First-principles data

Q: What does r2SCAN+rVV10 give for the 180° domain wall parallel to (11-20) in Zn0.917Cd0.083O (wurtzite, P6_3mc) (armchair inversion domain boundary, single random configuration of 240 sites)?
A: The a-axis length of the single-domain crystal is 3.255 Å and the unit-cell parameter c in the single-domain state is 5.238 Å.

Task: estimate the r²SCAN result for polar orthorhombic (Pca21) HfO2 with Sn on 18.8% of the cation sites (stress-free, one quasi-random Hf26Sn6O64 cell).
Answer: εr^S (static, mean) 22.2, εa at fixed strain (static, long axis) 18.1, static relative permittivity εr along the b axis at constant strain 23.4 and static dielectric constant along the polar c axis at fixed strain 25.2

Q: What does PBEsol ΔSCF on r2SCAN+rVV10 geometries give for a surface O atom (bonded to H and Ga, and to Zn of the adsorbate; donating an H bond to O; 0.2 Å above the adsorbate-free surface's top heavy atom) beside intact adsorbed ZnMe2 on amorphous InGaZnO4 with 6.9 OH per nm² (coverage 0.86 per nm²) (remark: its lab check passed, but had no case like this; one small patch, and a learned potential made the glass; the surface is metastable, as it has a lower form)?
A: The EB(O 1s) (adsorbate-free surface E_vac = 0, calibrated to one experimental line) is 536.54 eV and the O 1s CLS relative to the substrate component is 1.90 eV.

Task: estimate the HSE06 result for Ge3 La1 Rh1 (I4mm, No. 107) (relaxed using the r2SCAN functional).
Answer: ρλ along the a axis at constant λ 20.5 ×10⁻¹⁶ Ω m², resistivity–mean free path product for transport along c, constant-λ approximation 18.6 ×10⁻¹⁶ Ω m² and ρ·λ (constant-MFP model, with ρ taken as 3/Tr σ) 19.8 ×10⁻¹⁶ Ω m²

Task: estimate the ωB97M-V//ωB97X-D3(BJ) result for the gas-phase dissociation Cu(acac)(NH3)⁺ → Cu(NH3)⁺ + acac (acac: acetylacetonato) (remark: not checked against measurements; the double hybrid and the other functionals disagree).
Answer: energy change on dissociation at 0 K 3.15 eV

Task: estimate the r²SCAN result for an O atom (bonded to 2 In, 1 Ga and 1 Zn; to 1 In, 1 Ga and 1 Zn without the defect; 2.64 Å from the defect) at interstitial H (charge -1; as H on metal; nearest metals Zn at 1.7 Å, In at 1.9 Å, Ga at 2.4 Å, Zn at 3.2 Å and In at 3.3 Å) in amorphous In-Ga-Zn-O (In:Ga:Zn = 3:1:2) (remark: such values missed their lab check; a learned potential made the glass; usually not the lowest form at this charge).
Answer: nuclear quadrupole coupling constant C_Q of ¹⁷O 2.36 MHz and asymmetry parameter η of the electric field gradient tensor 0.46

Task: estimate the RPBE//rev-vdW-DF2 result for *CH3CHCHC → *CH2CHCHC + *H over Rh(111).
Answer: ETS − EIS, with the adsorbed reactant as initial state 0.52 eV

Q: What does r2SCAN ΔSCF on r2SCAN+rVV10 geometries give for an N atom (in C9H24HfN3; bonded to 2 C and Hf; one of 3 alike) of the adsorbed product of the step Si-H* + Hf(NEtMe)4 → Si-Hf(NEtMe)3* + HNEtMe on 2×1-reconstructed Si(100) slab with both atoms of every dimer singly H-terminated (adsorbed at a surface density of 0.85 × 10¹⁴ per cm²) (remark: its lab check passed, but had no case like this; the product may have lower forms)?
A: The EB(N 1s) (adsorbate-free surface E_vac = 0, calibrated to one experimental line) is 402.74 eV.

Q: What does r2SCAN+rVV10 give for vacancy-compensated Al-doped Pca2₁ ZrO2, Al on 6.25% of cation sites and vacancies on 1.56% of O sites ((001) epitaxial film, +2% biaxial strain, alloy modeled by one Zr30Al2O63 SQS) (remark: the polar phase is strongly distorted)?
A: The Bader charge of Al (average) is 2.59 e, the Bader charge of Zr (average) is 2.69 e and the Bader charge of O (average) is -1.36 e.

Task: estimate the r2SCAN+rVV10 result for the reaction O-H* + PH2(tBu) → O-PH2* + isobutane (PH2(tBu) = (tert-butyl)phosphine) on amorphous Al2O3 with 7.2 OH per nm² (1.11 nm² cell) (remark: not checked against measurements; one patch of a glass that a learned potential made; other bonds change too; the slab has a lower form).
Answer: ΔE_rxn (separated reactants → adsorbed products) -1.02 eV, E(separated products) − E(separated reactants) -0.61 eV and by-product desorption energy 0.41 eV

Q: What does PBEsol ΔSCF on HSE06 geometries give for a C atom (bonded to 1 H at 1.08 Å and 3 Si at 1.85 to 1.89 Å; bonded to the added H; 2.2 Å into the 4H-SiC from the interface) at a Si vacancy with added 4 H (charge 0; 1.9 Å into the 4H-SiC from the interface) in a stack of nitrided SiO2 film on a 4H-SiC(11-20) substrate (remark: atoms' shifts narrowly missed their lab check; one small model of the interface)?
A: The C 1s binding energy shift with respect to the average in the interior of defect-free 4H-SiC is 0.08 eV, the initial-state term of the C 1s XPS chemical shift, measured from the mean peak position within the 4H-SiC of the defect-free model is -0.30 eV and the core-hole relaxation contribution to the C 1s chemical shift vs. the defect-free 4H-SiC interior average is 0.38 eV.

Q: What does RPBE//rev-vdW-DF2 give for Rh(CH2CHCH2)(CO)2* + H* → Rh(CO)2* + CH3CHCH2* on Si-terminated RhSi(011) (MnP-type, b < a < c) (remark: this method puts whole depositions too far uphill)?
A: The reaction energy relative to isolated adsorbed species, without coadsorbate interactions is -0.88 eV.

Q: What does HSE06-D3(BJ)//r2SCAN+rVV10 give for Si3H8 adsorbed on amorphous SiO2 with 4.1×10¹⁴ OH/cm² (lateral cell area: 1.45 nm²) (remark: not checked against measurements; one patch of a glass that a learned potential made; the slab has a lower form)?
A: The molecular adsorption energy (negative if bound) is -0.85 eV.

Task: estimate the r2SCAN on HSE06 geometries result for a magnesium-on-zinc substitution paired with a zinc monovacancy (Mg_Zn–V_Zn) in O1 Zn1 (charge +1, spin 3/2, about Cs symmetry, nucleus: Zn with 4 O at 1.94 to 2.01 Å, 3.97 Å from the atom with the most spin, mean of 2 alike).
Answer: eQV_zz/h (⁶⁷Zn) 13.7 MHz and N↑ − N↓ in the atom's Voronoi cell 0.011 electrons

Task: estimate the ωB97M-V/SMD//B3LYP-D4 result for the aqueous etch step in which acetic acid breaks the Mo-O bond of the MoO3 model cluster MoO2(OH)-OMoO2OH (3 additional explicit H₂O, etchant at 1 mol L⁻¹, path starting with binding of the new group at the metal center) (remark: this method missed its lab check; in ωB97M-V/SMD it lies below a neighboring minimum, so is no barrier from that side; includes the metal's uptake of water; the metal may hold too few waters; forms with a further bridge, which can be much lower, were left out).
Answer: free energy of TS1 (Mo–O formation with H transfer) relative to the isolated reactants at 25 °C 13.7 kJ mol⁻¹ and free energy of the Mo–O bond-breaking transition state TS4 relative to the isolated reactants at 25 °C 31.7 kJ mol⁻¹

Task: estimate the rev-vdW-DF2 result for the reaction NH2* + O* → NH* + OH* on Mo(111) (remark: not checked against measurements).
Answer: reaction energy relative to isolated adsorbed species, without coadsorbate interactions 0.34 eV

Q: What does scalar-relativistic CCSD(T) give for an isolated pair of neutral Mg and In atoms (lowest electronic state found, relative to the separate atoms) (remark: not checked against measurements)?
A: The interatomic potential at 0.2 Å is 10560.5 eV, the interatomic potential at 0.25 Å is 6493.6 eV, the interatomic potential at 0.3 Å is 4293.3 eV, the interatomic potential at 0.35 Å is 2997.3 eV, the interatomic potential at 0.4 Å is 2136.0 eV and the interatomic potential at 0.45 Å is 1536.5 eV.

Task: estimate the r²SCAN result for w-Al0.75Sc0.25N:(Si,C) with Si substituting 2.08% of cations and C substituting 2.08% of anions (fully relaxed, single Al35Sc12SiCN47 SQS).
Answer: piezoelectrically stiffened longitudinal sound velocity along the c axis 9.36 km s⁻¹

Task: estimate the LAK result for Li8 Pb3 (R-3m, No. 166) (relaxed using the r2SCAN functional).
Answer: ρλ along the a axis at constant λ 19.3 ×10⁻¹⁶ Ω m², resistivity–mean free path product for transport along c, constant-λ approximation 45.0 ×10⁻¹⁶ Ω m² and ρ·λ (constant-MFP model, with ρ taken as 3/Tr σ) 23.9 ×10⁻¹⁶ Ω m²

Task: estimate the ωB97M-V//r2SCAN+rVV10 result for H2S adsorbed on Ge(100)-(2×1), with one Cl on each dimer atom (coverage 0.78 per nm², intact) (remark: not checked against measurements).
Answer: Ead (negative values indicate attraction to the surface) -0.17 eV

Task: estimate the PBEsol ΔSCF on r2SCAN+rVV10 geometries result for an N atom (in C2H6N; bonded to 2 C, and to Ir of the surface) of reacted ZrCp(NMe2)3 (split into C9H17N2Zr (on Ir) and C2H6N (on Ir)) on clean (111) surface of iridium (adsorbed at a surface density of 0.98 × 10¹⁴ per cm²) (remark: its lab check passed, but had no case like this; other products may be lower).
Answer: N 1s core-level binding energy relative to EF (calibrated against one experimental peak) 397.79 eV

Q: What does r2SCAN on r2SCAN+rVV10 geometries give for one H2 molecule in vitreous AlN (bottleneck geometry for a single cell: centre to nearest atom of the empty glass 1.72 Å, ring composition 4 Al and 4 N, shortest guest–glass separation H···N 1.65 Å) (remark: not checked against measurements; a learned potential made the glass; for the intact gas, which may also react with the glass)?
A: The gas permeation barrier, taken as the maximum insertion energy along the easiest path through the glass with respect to the free gas is 3.01 eV and the migration barrier from the lowest-energy site to the highest saddle point on the most favorable path through the glass is 2.24 eV.

Q: What does RPBE ΔSCF on r2SCAN+rVV10 geometries give for a Cl atom (bonded to Si, and to Ru of the surface) of intact adsorbed SiCl4 on Ru(0001), with a quarter layer of O in hcp hollows (2×2) (coverage 0.99 per nm²) (remark: not checked against measurements; at best metastable, as a reacted form is lower)?
A: The Cl 2p3/2 BE shift (after adding the work function of the surface without adsorbates, reference: Cl attached to Si in SiCl4 vapor) is -1.39 eV.

Q: What does r2SCAN with HSE06 band edges give for a fluorine interstitial defect (F_i) in C1 N4 Si2 (Aea2, No. 41) (Δμi = 0 for all elements, relative to the elemental phases) (remark: a lower state may be missing; not checked against measurements)?
A: The midgap formation energy is -2.25 eV and the most stable charge state with the Fermi level at midgap is -1 e.